Computed values

Formula, System, Functional, Remark, Initial-state Ga 1s binding-energy shift (relative to its element's mean in the defect-free film) [eV], Initial-state Ga 1s binding-energy shift (relative to the same atom without the defect) [eV]
"indium gallium oxide (amorphous, 1 In per 5 Ga)", "Ga atom (with a share of the trapped electrons; neighbours O at 1.96, 2.01, 2.02 and 2.11 Å; nearest metal Ga at 2.45 Å; 3.15 Å from the defect) at interstitial H (charge -1; as a hydroxyl; nearest metals Ga at 2.3 Å, Ga at 2.8 Å, Ga at 2.8 Å, Ga at 2.8 Å and Ga at 3.2 Å)", r2SCAN, "not checked against measurements; a learned potential made the glass; the structure isn't a minimum in HSE06; metals trap two of the electrons, and in HSE06 such forms are almost never as stable as charge +1; without the cell's charged background, about 0.2 eV higher per unit of positive charge; with the core hole its sign may differ", -0.21, -0.21
"gallium zinc oxide (amorphous, 5 Ga per 1 Zn)", "Ga atom (bonded to 4 O; to 5 O without the defect; 1.95 Å from the defect) at an O vacancy (charge +2; the missing O was bonded to 3 Ga and 1 Zn; nearest metals Ga at 1.9 Å, Ga at 2.3 Å, Zn at 2.5 Å, Ga at 2.8 Å and Ga at 3.0 Å)", r2SCAN, "not checked against measurements; a learned potential made the glass; includes a lasting rearrangement of the glass; without the cell's charged background, about 0.2 eV higher per unit of positive charge; with the core hole its sign may differ", 0.55, 0.31